Calculated properties

Formula  Space group  System  Method  Remark  Workfunction [eV]
(0 1 0)-oriented monoclinic Cu2SiTe3 surface  Cc, No. 9  t_film = 12.5 Å  LDA  doubtful  5.01